Calculated properties

Crystal	Space group	Case	Functional	Remark	Result
Ru(0001), with a quarter layer of O in hcp hollows (2×2)	-	Br atom (bonded to Ti) of intact adsorbed TiBr4, coverage 0.99 per nm²	r2SCAN on r2SCAN+rVV10 geometries	partly dissociated, with a bond stretched by over 18%; at best metastable, as a reacted form is lower; a bond of the surface opens	net Bader charge of the bromine atom in the ground state -0.51 e; Bader atomic charge q(Br) in the core-hole final state, hole charge counted 0.04 e; Bader electrons gained by the adsorbate upon core-hole creation (overestimates the charge transfer) 0.79
copper	Fm-3m, No. 225	bromine interstitial defect (Br(i)), preferred site, Br with 6 neighboring Cu, host Cu displaced from regular lattice positions	r2SCAN	-	QTAIM atomic charge q(Br) -0.46 e; volume of the Br atom's Bader basin 15.9 Å^3
tungsten monocarbide	P-6m2, No. 187	Br bound to the W vacancy, Br coordinated by 6 C and 2 W	r2SCAN	-	QTAIM atomic charge q(Br) 0.14 e; volume of the Br atom's Bader basin 14.1 Å^3
hydroxylated α-Al2O3(1-102) surface with 4.1 terminal and 4.1 bridging OH groups per nm²	-	Br atom (bonded to Al of the surface; accepting an H bond from O) of reacted HBr (split into Br (on Al) and H (on O)), adsorbate coverage of 0.82 per nm²	r2SCAN on r2SCAN+rVV10 geometries	other products may be lower	net Bader charge of the bromine atom in the ground state -0.79 e; Bader atomic charge q(Br) in the core-hole final state, hole charge counted 0.03 e; Bader electrons gained by the adsorbate upon core-hole creation (overestimates the charge transfer) 0.18